- gaseous pentaethoxoniobium (Nb(OEt)5), Nb atom (bonded to 5 O), isolated molecule: PBEsol ΔSCF on r2SCAN+rVV10 geometries (remark: its lab check passed, but lacked some of these elements; less sure for a transition metal in a compound) Nb 3d5/2 binding energy shift relative to Nb bonded to 5 Cl in gas-phase NbCl5 -2.55 eV
- amorphous indium gallium zinc oxide (In:Ga:Zn = 2:1:3 in atomic ratio) with interstitial hydrogen, site-averaged: HSE06 (relaxed in HSE06) (remark: a learned potential made the glass; not checked against measurements; the RPA puts such levels lower in energy; some of its traps are shallow in r2SCAN, and may ionise in a larger cell) (+/−) CTL below the CBM -0.71 eV, energy separation E_C − E_T for the +1/-1 transition, each charge state having made any downhill hop -0.72 eV
- SrTiO3–SrZrO3 perovskite superlattice with (110) orientation, 1 cation planes alternating with 1, P21 cell under zero external stress: r2SCAN+rVV10 (remark: not checked against measurements) average bond length d_av of Sr 2.717 Å, minimum bond length around Sr 2.508 Å, effective coordination number of Sr 9.3, maximum atomic displacement of Sr relative to its ideal position 0.13 Å, average bond length d_av of Zr 2.077 Å, minimum bond length around Zr 2.052 Å
- one Mn atom on free-standing monolayer 1T-TiS2 with two S vacancies, one in each face and as close as they can be, where it lands: r2SCAN+rVV10 (remark: this method missed its lab check) distance of the atom from the monolayer mid-plane 1.96 Å
- CH3NH2 bound to the (001) face of β-Mo2N terminated by both molybdenum and nitrogen: rev-vdW-DF2 (remark: this method missed its lab check on binding energies) ΔG_ads (harmonic approximation, 200 °C, 10 Pa) -0.20 eV, ΔG_ads (harmonic approximation, 300 °C, 10 Pa) 0.04 eV, ΔG_ads (harmonic approximation, 400 °C, 10 Pa) 0.29 eV
- Co (P63/mmc), cleavage through a sheet of Ti on Co sites in the (0001) plane, 4.78 Ti per nm² or 1 per 4 primitive cells of the plane, neutral cell, cut between atomic planes 1.98 Å apart: PBEsol max. atomic magnetic moment (rigid opening displacement δ = 0.25 Å) 1.66 μB, max. atomic magnetic moment (rigid opening displacement δ = 0.45 Å) 1.72 μB, max. atomic magnetic moment (rigid opening displacement δ = 0.56 Å) 1.74 μB, max. atomic magnetic moment (rigid opening displacement δ = 0.65 Å) 1.75 μB, max. atomic magnetic moment (rigid opening displacement δ = 0.9 Å) 1.78 μB, max. atomic magnetic moment (rigid opening displacement δ = 1.4 Å) 1.79 μB
- gas-phase dissociative ionization e⁻ + ZnMe2(NCMe) → ZnMe2 + MeCN⁺ + 2 e⁻, NCMe: acetonitrile: PBE0-D3(BJ)//ωB97X-D3(BJ) (remark: not checked against measurements) E_th (thermochemical, 0 K) 11.94 eV
- two-dimensional MoS2 monolayer, one impact of a neutral 25 eV Ar atom, incident along the normal, on a line that passes 0.98 Å from S at the top and 1.12 Å from Mo 1.6 Å below the top, slab at 0 K: r2SCAN molecular dynamics (remark: one trajectory, not a mean) maximum Ar penetration depth (measured from the highest target atom, negative above it) -0.25 Å, minimum projectile–Mo distance along the trajectory 2.22 Å, minimum projectile–S distance along the trajectory 1.73 Å, maximum recoil energy E_r,max of S slab atoms 5.13 eV, maximum recoil energy E_r,max of Mo slab atoms 4.57 eV
- one Cl atom replacing one O atom in amorphous In-Ga-Zn oxide (In:Ga:Zn atomic ratio 2:1:2), charge +1, as a chloride ion, with Cl bonded to Zn at 2.43 Å, In at 2.63 Å, In at 2.80 Å: r2SCAN (remark: a learned potential made the glass) wavenumber of the highest harmonic normal mode of the defect in a frozen host 224 1/cm, Bader effective charge of that Cl -0.65 e
- low-density amorphous structure of InGaZnO4 at 5.53 grams per cubic centimetre, In atom (with a share of the trapped electrons; neighbours O at 2.10, 2.17, 2.23 and 2.36 Å; nearest metal In at 2.80 Å; 4.63 Å from the defect) at interstitial H (charge -1; as a hydroxyl; nearest metals Ga at 2.4 Å, In at 2.6 Å, In at 2.8 Å, Ga at 2.8 Å and In at 2.8 Å): HSE06 on r2SCAN geometries (remark: such values missed their lab check, which had only other elements; a learned potential made the glass; the structure isn't a minimum in HSE06; metals trap two of the electrons, and in HSE06 such forms are almost never as stable as charge +1; includes a lasting rearrangement of the glass; the sign means little, as η is near 1) ¹¹⁵In NMR quadrupolar coupling parameter C_Q -254 MHz, EFG asymmetry parameter η 0.89
- dissociative ionization of gaseous Al(NCO) by electron impact yielding Al⁺ + NCO + 2 e⁻: r2SCAN-D4//ωB97X-D3(BJ) (remark: not checked against measurements) E_th (thermochemical, 0 K) 11.30 eV
- gas-phase ion-pair formation e⁻ + SiCl2(py) → SiCl(py)⁺ + Cl⁻ + e⁻, py: pyridine: r2SCAN-D4//ωB97X-D3(BJ) (remark: not checked against measurements) E_th (thermochemical, 0 K) 6.51 eV